TiHfPb$_{2}$O$_{6}$ (space group R3, #146); GGA-PBEsol; hole conductivity effective mass (directional harmonic mean): 0.666 m₀; modulus of rigidity (Hill average): 24.01 GPa; Young's modulus (Voigt–Reuss–Hill average): 59.45 GPa; C$_{11}$: 168.8 GPa; C$_{12}$: 68.54 GPa
Pt$_{2}$Ta (space group Immm, #71); DFT-LDA; formation enthalpy: -0.77 eV atom⁻¹
Nb$_{3}$Ta$_{3}$As$_{3}$Sb$_{2}$P (space group C2, #5), at 4 GPa; r2SCAN meta-GGA; V/N: 18.0 Å3/atom
Ti4SiC2S (space group P-6m2); AM05; electronic density of states near the Fermi level (within about 0.2 eV): 0.334 states/eV per atom
In2B4N3P3 (space group C222); GGA-PBEsol; electronic density of states near the Fermi level (within about 0.4 eV): 0.222 states/eV per atom
Sr$_{2}$Ca$_{2}$SbBiO (space group I4mm, #107), +2% uniaxial strain along [001], other dimensions held; r2SCAN meta-GGA; theoretical minimum direct band gap: 1.293 eV
Mn$_{3}$Ge (space group I4/mmm, #139), -1% biaxial strain in the (100) plane; r2SCAN meta-GGA (remark: not the ground state); net magnetic moment μ: 2.34 μB/atom [observed: unstrained Mn3Ge (D0_22, I4/mmm): saturation moment per atom 0.23 μB (298 K, composition Mn3.4Ge)]
Pt$_{2}$MoTa (space group Pmmm, #47); r2SCAN meta-GGA; electronic density of states near the Fermi level (within about 0.2 eV): 0.696 states/eV per atom; avg. Fermi velocity v$_{F}$: 3.849 10⁵ m/s; direction-averaged Drude plasma frequency: 5.121 eV; orientationally averaged ρλ figure of merit: 10.32 10⁻¹⁶ Ω m²
TiCu2 (space group Cmcm); GGA-PBEsol; electronic density of states near the Fermi level (within about 0.2 eV): 0.541 states/eV per atom
WSc$_{2}$B$_{6}$ (space group P6/mmm, #191); rSCAN; theoretical E$_{gap}$: 0.00 eV
MoTa$_{3}$SiP$_{3}$ (space group Amm2, #38); WC (remark: doubtful: it includes the strain energy of another functional's geometry); formation enthalpy: -0.77 eV atom⁻¹
Mo$_{2}$TiNb (space group Imm2, #44); HSE06 hybrid DFT; theoretical E$_{gap}$: 0.00 eV
AgAuCuSbTe4 (space group P222); r2SCAN meta-GGA; V/N: 27.3 Å3/atom
Al$_{6}$Pd$_{4}$RuCo (space group I4/mmm, #139); r2SCAN+rVV10; electronic density of states near the Fermi level (within about 0.4 eV): 0.300 states/eV per atom
CaPdAlSi2 (space group I-4m2), +3.6% biaxial strain in the (100) plane; r2SCAN meta-GGA; V/N: 18.4 Å3/atom
SnSi3 (space group P-4m2), +3% uniaxial strain along [100], other dimensions held; HSE06 hybrid DFT; theoretical minimum direct band gap: 0.764 eV